compound & symmetry & system & theory & remark & result \\
\hline
NbRu$_2$Ir & Fm$\bar{3}$m & using the NbRu$_2$Al cell parameters & rSCAN & - & D(E) averaged from about 0.2 eV below to about 0.2 eV above E$_F$ 1.818 states/eV per atom; Fermi velocity averaged over the Fermi surface 2.556 10⁵ m/s \\
ZrRu3C & Pm-3m & - & optB88-vdW & - & D(E) averaged from about 0.2 eV below to about 0.2 eV above E$_F$ 0.327 states/eV per atom \\
In$_3$Ga$_2$AsSb$_4$ & R3m & biaxially strained by -2.4% in the (0001) plane, cell otherwise fixed & DFT (PBEsol) & - & D(E) averaged from about 0.2 eV below to about 0.2 eV above E$_F$ 0.070 states/eV per atom; strain-induced change in total energy 13.21 meV/atom; average in-plane stress (tensile positive) -2.932 GPa \\
L12 Fe$_3$Ni & Pm$\bar{3}$m & using the Fe$_3$Ga cell parameters & WC & - & D(E) averaged from about 0.2 eV below to about 0.2 eV above E$_F$ 1.264 states/eV per atom; Fermi velocity averaged over the Fermi surface 2.743 10⁵ m/s; spin polarisation near the Fermi level -54.76 %; largest atomic spin magnetic moment 2.565 μB \\
NbPI & P$\bar{6}$m2 & - & vdW-DF-cx & - & D(E) averaged from about 0.2 eV below to about 0.2 eV above E$_F$ 0.663 states/eV per atom \\
CoPt$_2$Ni & Cm & uniaxial [100] strain of -0.5% & DFT (PBE) & - & D(E) averaged from about 0.2 eV below to about 0.2 eV above E$_F$ 1.164 states/eV per atom; Fermi velocity averaged over the Fermi surface 2.860 10⁵ m/s; spin polarisation near the Fermi level -55.74 %; largest atomic spin magnetic moment 1.867 μB \\
ScBN2 & P-6m2 & on the lattice of AlBN2 & DFT (r2SCAN) & - & D(E) averaged from about 0.2 eV below to about 0.2 eV above E$_F$ 0.386 states/eV per atom; Fermi velocity averaged over the Fermi surface 2.500 10⁵ m/s \\
NbP (niobium phosphide) & P6$_3$/mmc & - & WC & - & D(E) averaged from about 0.2 eV below to about 0.2 eV above E$_F$ 0.424 states/eV per atom \\
LaScSi & I4/mmm & - & DFT-LDA & - & D(E) averaged from about 0.2 eV below to about 0.2 eV above E$_F$ 1.258 states/eV per atom \\
Sc$_2$AgGeN$_4$ & P$\bar{6}$m2 & shear strain of +0.75% between the [0001] and [11$\bar{2}$0] directions & DFT (PBE) & doubtful & D(E) averaged from about 0.2 eV below to about 0.2 eV above E$_F$ 0.218 states/eV per atom \\
NbCrCN & P3m1 & - & DFT (PBEsol) & - & D(E) averaged from about 0.2 eV below to about 0.2 eV above E$_F$ 0.229 states/eV per atom; Fermi velocity averaged over the Fermi surface 2.668 10⁵ m/s \\
CrFeAl$_2$Ge$_2$ & P$\bar{4}$m2 & biaxially strained by +3% in the (100) plane, cell otherwise fixed & TPSS & - & D(E) averaged from about 0.2 eV below to about 0.2 eV above E$_F$ 0.402 states/eV per atom; spin polarisation near the Fermi level -37.44 %; largest atomic spin magnetic moment 1.947 μB \\